Computed values

formula	space group	method	remark	result	lab value
beta-SnTe	-	HSE06 hybrid DFT	doubtful: the step to a band edge, which was taken from another method's bands, may not hold here	calculated energy band gap 0.00 eV	band gap = 0.3 eV (0 K)
tetragonal YSc$_4$N$_5$	I4/m	PET-OMat-S (machine-learned potential)	-	formation energy from the elements -1.89 eV/atom	-